Simulation summary

crystal, symmetry, case, functional, remark, result
NiCoMnSe₃, -, "substitutional phosphorus on the selenium site (next to 2 Mn and 3 Ni) in a sheet, 1 in 18", r2SCAN+rVV10, "doubtful: the cells may be in different spin or electronic states, so their differences needn't come from the stated change", density of states N(E) averaged over approximately EF ± 0.4 eV 0.494 states/eV per atom; spin polarization near EF 28.96 %; cell spin magnetic moment 31.73 μB; maximum spin magnetic moment on a single atom 3.944 μB
VRh3, Pm-3m, "La substituting for V, 1 in 8", DFT (PBEsol), -, density of states N(E) averaged over approximately EF ± 0.4 eV 0.757 states/eV per atom
orthorhombic Al₃CuRh₄, Pmmm, "substitutional cobalt on the rhodium site (next to 8 Al and 6 Rh), 1 in 16", DFT-LDA, -, density of states N(E) averaged over approximately EF ± 0.4 eV 0.427 states/eV per atom
Sc5Sn3, P63/mcm, -, DFT (r2SCAN), -, density of states N(E) averaged over approximately EF ± 0.4 eV 0.669 states/eV per atom